Simulation summary

crystal & space group & system & experiment & theory & remark & mean electron mass [m_e] \\
\hline
Ga3AlSb4 & P-43m & - & - & GLLB-SC & doubtful & 0.04 \\
In1 Rb1 Se2 & R$\bar{3}$m & - & - & WC & - & 0.13 \\
Ge1 N1 Na1 O1 & R3m & - & - & MS2 & - & 0.34 \\
cubic BAs & F-43m & +1.2% biaxial strain in the (111) plane & - & PBE & - & 0.30 \\
As1 B2 Sb1 & R3m & +1.5% uniaxial strain along [0001], other dimensions held & - & RPBE & - & 0.31 \\
2H-SiC & P63mc & - & SiC (phase not stated): electron mass 0.6 m_e & r²SCAN+rVV10 & - & 0.35 \\
Mg1 S1 Se1 Zn1 & Pmm2 & +2.4% biaxial strain in the (010) plane & - & GLLB-SC & - & 0.22 \\
ordered Hg$_{0.5}$Zn$_{0.5}$Te & P3m1 & - & - & rSCAN & - & 0.05 \\
2H-LiNbS2 & P63/mmc & at 3 GPa & - & PBEsol & - & 0.50 \\
Mg2TeSe & Cm & - & - & GLLB-SC & - & 0.26 \\
BaCu2S2 & I4/mmm & - & - & PBE & - & 0.24 \\
B2NP & P-4m2 & -1.5% biaxial strain in the (001) plane, other dimensions held & - & GFN1-xTB (tight binding) & - & 0.94 \\
Al1 N4 Sc1 Y2 & R$\bar{3}$m & - & - & PBE & doubtful: the gap is so narrow that the bands may be inverted & 0.25 \\
rock-salt AgCl & Fm-3m & at 6 GPa & AgCl (Fm-3m) at ambient pressure: electron mass 0.43 m_e (polaron) & PBE+D3(BJ) & - & 0.26 \\
ordered Si$_{0.5}$Ge$_{0.5}$ & Pmma & - & - & PBEsol & doubtful: the gap is so narrow that the bands may be inverted & 0.30 \\
cubic perovskite CsCdBr3 & Pm-3m & - & - & SCAN & - & 0.18 \\